GGA-PBEsol predicts that MgGeSb₂ (space group Pna2₁) (+1% biaxial strain in the (001) plane) has an atomic volume of 31.6 Å³/atom. LDA gives NiAl₄ (space group C2/m) (at 10 GPa) a longest Ni–neighbour distance in the first coordination sphere of 2.699 Å and a relative volume variation of -8.385 %.